Simulation summary

YZrP2 (space group R-3m) was studied in GGA-PBEsol, where its DOS near E<sub>F</sub> (about ±0.2 eV) equals 0.381 states/eV per atom and its mean Fermi speed equals 6.361 10⁵ m/s.
A substitutional aluminum impurity at the tin site (site 1 of 3) in Ba<sub>2</sub>AgIn<sub>3</sub>Sn<sub>4</sub> (space group C222) (1/12 substitution) was studied in r²SCAN (remark: doubtful: it includes the strain energy of another functional's geometry), where its energy of substitution equals 0.10 eV.
TaW<sub>4</sub>N<sub>5</sub> (space group P-6m2) was studied in r²SCAN, where its DOS near E<sub>F</sub> (about ±0.4 eV) equals 0.435 states/eV per atom.
Within MS2, HfPtAl (space group P-62m) is found to have a calculated band gap of 0.00 eV.
CdHgZn<sub>2</sub>Se<sub>4</sub> (space group Pm) was studied in HSE, where its calculated band gap equals 1.27 eV.
The (100) surface plane of CoNi<sub>4</sub>Si<sub>10</sub> (space group I4/m) (8.5 Å thick layer) was studied in GGA-PBEsol, where its DOS near E<sub>F</sub> (about ±0.2 eV) equals 0.357 states/eV per atom.
CuAl2O4 (space group Fd-3m) was studied in GGA-PBEsol, where its DOS near E<sub>F</sub> (about ±0.4 eV) equals 0.481 states/eV per atom, its spin polarisation in the vicinity of the Fermi level equals -71.90 % and its largest on-site spin moment equals 0.628 μ_B.
The (001) surface of RhAu8 (space group I4/mmm) (8.1 Å film) was studied in HSE, where its WF equals 5.12 eV.
Neutral indium on the silver site (site 3 of 3) in Au<sub>5</sub>Ag<sub>3</sub>In<sub>6</sub>Sn<sub>2</sub> (space group Pmm2) (relative to the pure elements, supercell of 32 atoms) was studied in r²SCAN (remark: doubtful), where its E<sub>f</sub> equals 0.19 eV.
Within GGA-PBEsol, a thin film exposing the (10-10) face of YNi<sub>2</sub>Ge (thickness ≈ 10 Å, indices referred to the ordered cell) is found to have a WF of 3.50 eV.
Within GGA-PBEsol, Sc<sub>6</sub>Cu<sub>5</sub>Zn (space group Cmmm) is found to have an average volume per atom of 16.8 Å³/atom.
Within GGA-PBEsol, Ge substituting for Al in BaZn3Al4 (space group P4/mmm) (1 in 16) is found to have a DOS near E<sub>F</sub> (about ±0.4 eV) of 0.339 states/eV per atom.
Within TM, Tl<sub>2</sub>ZrBr<sub>6</sub> (space group C2/m) is found to have a m<sub>e</sub>* of 1.59 m0.
V<sub>3</sub>S<sub>4</sub> (space group C2/m) was studied in HSE (remark: not the ground state; doubtful: it includes the strain energy of another functional's geometry), where its enthalpy of formation equals -1.28 eV/atom.
Within optB88-vdW, a substitutional phosphorus impurity at the sulfur site (site 3 of 4) in PtSSe (space group P3m1) (8.33% P doping) is found to have a DOS near E<sub>F</sub> (about ±0.4 eV) of 0.184 states/eV per atom.
Within HSE, a substitutional arsenic impurity at the niobium site in M-YNbO<sub>4</sub> (1/4 substitution) is found to have a unit-cell edge length a of 7.293 Å, a cell length b of 11.04 Å, a c lattice constant of 5.154 Å, an average bond length at the dopant site (4 nearest neighbors) of 1.704 Å and a volume change per atom of -0.296 %.